Simulation summary

PET-OMAD-S (machine-learned potential) run on ordered Hf0.5Zr0.5N [P-3m1, no. 164] finished: energy relative to the P-6m2 ordering with 25% unlike pairs = -0.249 meV per atom
PET-OMAD-S (machine-learned potential) run on TaNbC2 [P-6m2], P-6m2 order with 62% unlike pairs finished: energy relative to the P-6m2 ordering with 25% unlike pairs = 0.144 meV per atom